DFT results

[PBEsol] trigonal silver manganese cobalt oxide Ag2MnCoO4 (space group P-3m1), 1 + 1 superlattice: atomic volume = 11 Å³/atom
[PBEsol] Sn2Si3Ge3 (space group Pm), 1 + 1 superlattice: atomic volume = 25 Å³/atom
[SevenNet-l3i5+D3(BJ) (machine-learned potential)] trigonal ordered SnS0.5Se1.5 (space group P3m1): atomic volume = 25 Å³/atom
[r²SCAN] monoclinic Ga4PAsBiSb (space group Cm), 2 + 2 superlattice: atomic volume = 26 Å³/atom
[PBE+D4] orthorhombic intermetallic Au2AgIn (space group Pmm2): atomic volume = 18 Å³/atom
[LDA] SnGe3S2TeSe (space group Pm), 1 + 1 superlattice: atomic volume = 22 Å³/atom
[EAM (force field)] orthorhombic intermetallic AlW2 (space group Fmmm) (remark: doubtful: it relaxed to a cell whose proportions differ from the given one's by over 8%): atomic volume = 17 Å³/atom
[PET-OMat-S (machine-learned potential)] trigonal ordered CdSe0.5Te0.5 (space group P3m1): atomic volume = 33 Å³/atom